Calculated properties

With r2SCAN, we obtain for Se_Te in rhombohedral Li2MnTeO6 (R3) (1 out of 4) an a-axis length of 4.952 Å, a lattice parameter c of 13.01 Å, an average of the 6 shortest interatomic distances from the doping site of 1.833 Å and a relative variation of the volume per atom of -1.698 %.
Calculations on V_Pt (q = 0) in triclinic MgPt2Pd8 (P-1) (33-atom supercell, referenced to the pure elements) with BEEF-vdW (remark: doubtful: it includes the strain energy of another functional's geometry) yield a ΔEf of 1.03 eV.
Calculations on As_Te in tetragonal Rb5NaO2Te (P4/mmm) (1 out of 4) with r2SCAN yield an a-axis length of 5.568 Å, a lattice parameter c of 10.31 Å, an average of the 12 shortest interatomic distances from the doping site of 3.761 Å and a relative variation of the volume per atom of -0.517 %.
Calculations on cubic Co8Al7W (Fd-3m) (dopants far apart) with LDA yield a mean density of states in a window of roughly ±0.4 eV centred on EF of 0.674 states/eV per atom, a spin polarisation in the vicinity of the Fermi level of 11.90 %, a cell spin magnetic moment of 4.429 μB and a maximum spin magnetic moment on a single atom of 0.337 μB.
With M06-SX, we obtain for KLi2LuSb2 (C2/m) a calculated VBM–CBM gap of 0.98 eV.
With SOGGA, we obtain for a vanadium-for-As substitution (3-fold site) in monoclinic As2Se3 (arsenic selenide) (C2/m) (1 out of 12) (remark: doubtful: it includes the strain energy of another functional's geometry) a substitutional energy of -0.42 eV.
Calculations on orthorhombic FrPbBi (Imm2) with r2SCAN yield a cell volume per atom of 45.9 Å³ per atom.
Calculations on the hexagonal Sc6PtSe2(10-10) surface (P-62m) (12.9 Å thick) with HSE06 yield a mean density of states in a window of roughly ±0.2 eV centred on EF of 0.747 states/eV per atom.
With r2SCAN, we obtain for the orthorhombic FeZn2(001) surface (Cmcm) (4.2 Å thick) a net magnetic moment μ of 0.98 μB/atom.
With DD-r2SCANH, we obtain for C_As in rhombohedral Fr3Cu3As2 (R-3m) (1 out of 8) a calculated maximum bandgap in the neighbourhood of the Fermi energy of 1.561 eV, a calculated highest occupied to lowest unoccupied eigenvalue gap of 1.561 eV, a cell spin magnetic moment of 1 μB and a maximum spin magnetic moment on a single atom of 0.249 μB.
Calculations on monoclinic Pb8Se3S3 (C2/m) with HSE06 yield a mean density of states in a window of roughly ±0.4 eV centred on EF of 0.320 states/eV per atom.
With r2SCAN, we obtain for the tetragonal Au8Sn(001) surface (I4/mmm) (8.2 Å thick) an E_vac − EF of 4.92 eV.
Calculations on Ni_Si (site 3 of 3) in monoclinic Pd4GeSi3 (Pm) (1 out of 12) with r2SCAN yield a substitutional energy of 0.51 eV.
Calculations on monoclinic La8Te3S9 (C2) with HSE06 yield an enthalpy of mixing ΔH_mix from the Fddd end members La2Te3 and La2S3 of 9.647 meV/atom.
Calculations on the (11-20) surface of Ir2CoPt (R3m) (5.4 Å film) with HISS yield a mean density of states in a window of roughly ±0.2 eV centred on EF of 0.344 states/eV per atom, a spin polarisation in the vicinity of the Fermi level of 24.10 % and a maximum spin magnetic moment on a single atom of 2.438 μB.
With LDA, we obtain for the cubic Y2NiZn(110) surface (Fm-3m) (12.1 Å thick) a mean density of states in a window of roughly ±0.2 eV centred on EF of 0.716 states/eV per atom.